Calculated properties

r²SCAN+rVV10 gives the band of the Si-O stretch of OH bonded to Si (mixed with the motion of the slab's own bonds; the higher in wavenumber of 2 such; one mode per cell) at the reacting site after the step O-H* + SiMe3(NMe2) → O-SiMe3* + HNMe2 on alpha-quartz SiO2(0001) carrying 9.7 geminal silanols per square nanometre (1.4 nm² per periodic cell) (remark: such values missed their lab check in r2SCAN+rVV10; the product may have lower forms) a wave number (harmonic) of 1012 1/cm and a harmonic frequency with H replaced by D of 980 1/cm. r²SCAN+rVV10 gives a loss peak (mostly the O-H stretch of OH bonded to Hf) in the infrared difference spectrum (after less before, reacting groups only, field normal to the surface, 20 cm-1 line width) of the step O-H* + SiCl4 → O-SiCl3* + HCl on hydroxylated m-HfO2(-111) surface (OH coverage: 2.3 nm⁻² terminal, 2.3 nm⁻² bridging) (1.3 nm² per periodic cell) (remark: such values missed their lab check in r2SCAN+rVV10; the product may have lower forms) a wave number (harmonic) of 3809 1/cm. rev-vdW-DF2 gives the band of the Si-H stretch of SiH bonded to Ge and two Si (one mode per cell) beside the reacting site before the step SiH3CH3(g) → SiH2CH3* + H* (at two bonded surface atoms (bare Ge and bare Ge)) on otherwise H-passivated (110) surface of Si (1.3 nm² per periodic cell) a wave number (harmonic) of 2049 1/cm. rev-vdW-DF2 predicts that the band of the scissor of NH2 bonded to Hf and Si (3 modes per cell) at the reacting site after the step N-H* + HfI4 → N-HfI3* + HI on β-Si3N4(0001) covered with NH2 (6.0 nm⁻²) and NH (6.0 nm⁻²) (1.5 nm² per periodic cell) (remark: such values missed their lab check in r2SCAN+rVV10; the product may have lower forms) has a harmonic vibrational frequency (intensity-weighted average) of 1492 1/cm. r²SCAN+rVV10 predicts that the band of the bend of OH bonded to Ga and In (the highest in wavenumber of 3 such; one mode per cell) at the reacting site before the step O-H* + AlMe3 → O-AlMe2* + CH4 on amorphous InGaZnO4 with a surface OH density of 6.9 nm⁻² (1.2 nm² per periodic cell) (remark: such values missed their lab check in r2SCAN+rVV10; one small patch, and a learned potential made the glass) has a wave number (harmonic) of 1052 1/cm and a harmonic frequency with H replaced by D of 778 1/cm. r²SCAN+rVV10 predicts that the band of the rock of CH3 bonded to three Ru (the higher in wavenumber of 2 such; one mode per cell) at the reacting site after the step InMe3 → InMe2* + Me* on clean Ru(0001) (1.0 nm² per periodic cell) (remark: such values missed their lab check in r2SCAN+rVV10; the product may have lower forms) has a wave number (harmonic) of 468 1/cm and a harmonic frequency with H replaced by D of 354 1/cm.